{"formula": "MnCo3Se4", "sg": "P-43m", "case": "Fe substituting for Mn, 1 in 4", "xc": "PBEsol+DMFT", "max. long-lived d moment (PM state) [μB]": 0.967, "maximum short-time (τ = 0) d-shell moment [μB]": 2.264}
{"formula": "CuC4N2H4Cl2", "case": "two-dimensional (2D) nanosheet", "xc": "PBEsol+DMFT", "max. long-lived d moment (PM state) [μB]": 0.748, "maximum short-time (τ = 0) d-shell moment [μB]": 0.882}
{"formula": "AlB2-type chromium diboride", "sg": "P6/mmm", "case": "Sn substitutional on Cr (Sn_{Cr}), 25% Sn substitution", "xc": "PBEsol+DMFT", "max. long-lived d moment (PM state) [μB]": 1.942, "maximum short-time (τ = 0) d-shell moment [μB]": 2.631}
{"formula": "HfZr4MoN6", "sg": "P3m1", "xc": "PBEsol+DMFT", "max. long-lived d moment (PM state) [μB]": 0.239, "maximum short-time (τ = 0) d-shell moment [μB]": 1.699}
{"formula": "InCrGaF6", "sg": "C2", "case": "neutral F interstitial, 27-atom cell", "xc": "PBEsol+DMFT", "max. long-lived d moment (PM state) [μB]": 3.942, "maximum short-time (τ = 0) d-shell moment [μB]": 3.967}
{"formula": "orthorhombic Mn-Ag-Pt compound MnAg6Pt2", "sg": "Immm", "xc": "PBEsol+DMFT", "max. long-lived d moment (PM state) [μB]": 3.991, "maximum short-time (τ = 0) d-shell moment [μB]": 4.066}
{"formula": "monoclinic manganese rhodium selenide (Mn3Rh2Se8)", "sg": "C2/m", "case": "Ru substitutional on Rh (Ru_{Rh}), 1/4 substitution", "xc": "PBEsol+DMFT", "remark": "not the ground state", "max. long-lived d moment (PM state) [μB]": 4.398, "maximum short-time (τ = 0) d-shell moment [μB]": 4.452}
{"formula": "tetragonal Ti-Fe-Pd compound Ti4Fe3Pd", "sg": "P4/mmm", "case": "Al substitutional on Fe (Al_{Fe}) (site 1 of 3), 1/12 substitution", "xc": "PBEsol+DMFT", "max. long-lived d moment (PM state) [μB]": 0.540, "maximum short-time (τ = 0) d-shell moment [μB]": 1.847}